Simulation summary

Crystal; Symmetry; Case; Theory; Remark; Orientationally averaged effective hole mass (harmonic average) [m₀]
MgCdZn₄O₆; P2/m; -0.8% equibiaxial strain in (001); DFT (r2SCAN); doubtful; 0.734